the reaction Ti(HN(CH3)2)(N(CH3)2)N* → Ti(N(CH3)2)N* + HN(CH3)2* on N/Ti-terminated TiN(100) was studied in rev-vdW-DF2 (remark: this method puts whole depositions too far uphill), where its ΔE_r (each adsorbed species calculated separately) equals 0.55 eV.
Within rev-vdW-DF2, the surface reaction IrF₆(ads) + H(ads) → IrF₅(ads) + HF(ads) on Ir(111) (remark: this method puts whole depositions too far uphill) is found to have a ΔE_r (each adsorbed species calculated separately) of -0.64 eV.
the reaction SiCl* → Cl* + Si* on Cu(111) was studied in optB88-vdW//rev-vdW-DF2 (remark: not checked against measurements), where its ΔE_r (each adsorbed species calculated separately) equals 0.25 eV.
Within optB88-vdW//rev-vdW-DF2, MoO(OH)I₂* → MoOI₂* + OH* on Mo(111) (remark: this method puts whole depositions too far uphill; a bond is so stretched that an adsorbate may be little more than its pieces) is found to have a ΔE_r (each adsorbed species calculated separately) of 0.09 eV.
Cl transfer from adsorbed SiCl₂OC(CH₃)(CHC(CH₃)(O)) to the Si-terminated PtSi(011) surface (lattice constants b < a < c) to give SiClOC(CH₃)(CHC(CH₃)(O))* and Cl* was studied in r2SCAN+rVV10//rev-vdW-DF2 (remark: not checked against measurements), where its ΔE_r (each adsorbed species calculated separately) equals -0.44 eV.
Within rev-vdW-DF2, the reaction NH* + O* → OH* + N* on Al-terminated θ-CuAl2(001) (remark: not checked against measurements) is found to have a ΔE_r (each adsorbed species calculated separately) of 1.29 eV.
Within PBE0-D3(BJ) on r2SCAN+rVV10 geometries, the reaction Si-O + NH3 → Si-NH2 + H-O of one molecule with one Si-O bond in fluorosilicate glass (SiOF) with 7% F (modelled as Si36F8O68) (at one 1.63 Å bond picked for a low transition state and for a low product, with the attacked Si bonded to 4 O, and the leaving O to 2 Si at an angle of 123° to the bond) (remark: the same calculation in r2SCAN+rVV10 missed its lab check on reaction energies; the glass is a bond-switching model) is found to have an overall reaction energy from the free gas molecule and guest-free glass to the product (negative if downhill) of -0.05 eV.
Within HSE06-D3(BJ)//r2SCAN+rVV10, the reaction O-H* + Ru(EtCp)2 → O-Ru(EtCp)* + EtCpH (Ru(EtCp)2 = bis(ethylcyclopentadienyl)ruthenium) at a full inhibitor layer of benzoic acid (bound by PhCOOH + OH* → C7H5O2* + H2O; 0.7 per nm²) on methyl-functionalized amorphous SiO₂ (model of SiOCH) with 2.8 Si-CH₃/nm² and 1.4 OH/nm² (slab cell with a surface area of 1.45 nm²) (remark: not checked against measurements; one patch of a glass that a learned potential made; the separated products may be too high; the slab may have a lower form) is found to have an E(separated products) − E(separated reactants) of 2.39 eV.
the reaction HN(CH3)2* → N(CH3)2* + H* on Ni/Si-terminated NiSi(111) was studied in RPBE//rev-vdW-DF2 (remark: not checked against measurements), where its ΔE_r (each adsorbed species calculated separately) equals -0.35 eV.
Within r2SCAN+rVV10//rev-vdW-DF2, the reaction cyclo[CH(SiH2)CHCHCHCH]* → (Cp)* + SiH2* on Sc/Si-terminated ScSi(010) (axes c < a < b) (remark: not checked against measurements; the program warned about an electronic state) is found to have a ΔE_r (each adsorbed species calculated separately) of -0.90 eV.
Within r2SCAN+rVV10//rev-vdW-DF2, the reaction Ru(dmbd)(CO)2* → Ru(CO)2* + dmbd* on Ru(10-11) (dmbd: 2,3-dimethylbutadiene) (remark: this method puts whole depositions too far uphill) is found to have a ΔE_r (each adsorbed species calculated separately) of -0.56 eV.
Within RPBE//rev-vdW-DF2, the surface reaction CHCHCHC_ads → CHCHC_ads + CH_ads at the Al/Sc-terminated (111) surface of Al₃Sc (remark: not checked against measurements) is found to have a ΔE_r (each adsorbed species calculated separately) of 0.71 eV.